Computed values

Within r2SCAN, SrIr₄Sn₆ [I-42m] is found to have a ΔEf of -0.5 eV/atom. GeSeS [Pc] was studied in r²SCAN+D4, where its ΔEf equals -0.3 eV/atom. HfGeSi [Cmcm] was studied in r2SCAN, where its ΔEf equals -0.5 eV/atom. Gd₂Th₂UO₁₀ [C2/m] was studied in r2SCAN, where its ΔEf equals -3.9 eV/atom. Within r2SCAN, K₂Sn₂O₃ [P4₂/nnm] is found to have a ΔEf of -1.6 eV/atom. Nb₃CuC₂S₂ [P3m1] was studied in r2SCAN, where its ΔEf equals -0.8 eV/atom. Within r2SCAN, Pd4B [C2/c] is found to have a ΔEf of -0.2 eV/atom. Within r2SCAN, Ba2Os2Cu4P5 [I4/mmm] is found to have a ΔEf of -0.6 eV/atom. CuMg₂₃Mo₇ReN₃₂ [P1] was studied in r²SCANh, where its ΔEf equals -0.9 eV/atom. Within r2SCAN, LiMgOF [P4/mmm] is found to have a ΔEf of -2.8 eV/atom. Within r2SCAN, Mg₆IrV₁₁O₃₆ [Cm] (treated as non-magnetic) is found to have a ΔEf of -2.5 eV/atom. Within r²SCAN+rVV10, MgZnGa2Al2Te2Se6 [P3m1] is found to have a ΔEf of -0.8 eV/atom.